Simulation summary

We ran rev-vdW-DF2 on the reaction Rh(C2H4)2(acac)* + O* → Rh(C2H4)2* + CH3C(O)2CHC(CH3)O* on Rh(111) precovered with 7.6 O per nm² (1.57 nm² cell, acac: acetylacetonate) (remark: the layer has a lower arrangement that the search missed; the barrier may be too high, as the path starts above the reactants' lowest state; the layer rearranges into a higher form than its reference, and a lower one may exist; the search may have missed a lower arrangement of the layer; the barrier may be too low, as DFT didn't follow the whole path; DFT didn't follow the whole path) and found that its dTS(Rh-O), breaking bond is 2.10 angstrom, its dTS(C-O), forming bond is 2.13 angstrom, its TS imaginary mode frequency with a frozen slab (absolute value) is 198 1/cm, its q_Bader(ads) at the TS is -0.59 e and its ZPVE correction to the forward barrier height is -0.09 eV.